{"formula": "Th₃As₂N₂", "sg": "C2/m, No. 12", "xc": "r²SCAN", "magnetic moment [μB per atom]": 0.00}